Computed values

Calculations on e + CH₂FCHF → CHF + CH₂F+ + 2e (dissociative ionization, gas phase) (parent molecule: 1,2-difluoroethyl radical) with r2SCAN-D4//ωB97X-D3(BJ) (remark: not checked against measurements) yield a thermochemical threshold energy at 0 K of 13.12 eV.
With ωB97M-V//ωB97X-D3(BJ), we obtain for the gas-phase ion-pair formation e⁻ + Zr(vinyl)Cl3 → ZrCl3⁻ + C2H3⁺ + e⁻ (remark: not checked against measurements; a ground state's spin is unsure) a thermochemical threshold energy at 0 K of 10.42 eV.
Calculations on the gas-phase ion-pair formation e⁻ + CuH(hfac) → CuH⁺ + hfac⁻ + e⁻ (hfac: hexafluoroacetylacetonato) with PBE0-D3(BJ)//ωB97X-D3(BJ) (remark: not checked against measurements) yield a thermochemical threshold energy at 0 K of 8.22 eV.
Calculations on the gas-phase dissociative ionization e⁻ + OsO → Os⁺ + O + 2 e⁻ with r2SCAN-D4//ωB97X-D3(BJ) (remark: not checked against measurements; a ground state's spin is unsure; lacks the spin-orbit correction) yield a thermochemical threshold energy at 0 K of 13.80 eV.
With PBE0-D3(BJ)//ωB97X-D3(BJ), we obtain for the gas-phase DEA channel TeH(CH=CH2) + e⁻ → TeH⁻ + C₂H₃ (remark: not checked against measurements) a thermochemical threshold energy at 0 K of 0.59 eV.
Calculations on the gas-phase dissociative ionization e⁻ + Mg(NH2)(OiPr) → Mg(OiPr) + NH2⁺ + 2 e⁻ with PBE0-D3(BJ)//ωB97X-D3(BJ) (remark: not checked against measurements) yield a thermochemical threshold energy at 0 K of 14.42 eV.
With r2SCAN-D4//ωB97X-D3(BJ), we obtain for the gas-phase dissociative electron attachment e⁻ + ZrHCl → ZrCl⁻ + H (remark: not checked against measurements) a thermochemical threshold energy at 0 K of 2.07 eV.
With B2GP-PLYP-D3(BJ)//ωB97X-D3(BJ), we obtain for dissociative electron attachment to gas-phase SnCl(NH₂)₂ yielding Sn(NH₂)₂⁻ + Cl (remark: not checked against measurements) a thermochemical threshold energy at 0 K of 1.94 eV.